{"compound": "CsPrS2", "space_group": "R-3m", "method": "r2SCAN+rVV10", "ΔHf [eV per atom]": -2.12}
{"compound": "thoreaulite (SnTa2O6)", "method": "r2SCANh", "magnetization M [μB per atom]": 0.00}
{"compound": "Tl4(TeO3)3", "space_group": "P3_1", "method": "r2SCAN meta-GGA", "magnetization M [μB per atom]": 0.00}
{"compound": "calcium iron cobalt boride (CaFeCoB6)", "space_group": "Imm2", "method": "r2SCAN meta-GGA", "magnetization M [μB per atom]": 0.00}
{"compound": "CuRuSe4", "space_group": "P21/c", "system": "spin-orbit: if heavy", "method": "isotropic Eliashberg theory in r2SCAN", "r2SCAN superconducting transition temperature from isotropic Eliashberg theory including any spin-orbit correction [K]": 0.0}
{"compound": "Cs8AlO4", "space_group": "Ibam", "system": "(011) surface", "method": "r2SCAN meta-GGA", "E_vac − EF [eV]": 1.58}
{"compound": "gallium aluminum nitride (Ga3AlN4)", "space_group": "P6_3mc", "method": "HSE06 hybrid DFT", "BTE-calculated κ_latt in the direction of easiest heat flow at 300 K (DFT-HSE06) [W/mK]": 143.79}
{"compound": "(100)-oriented Y4ZrRuRhN surface", "space_group": "Cc", "method": "r2SCAN meta-GGA", "surface energy σ [J/m2]": 1.29}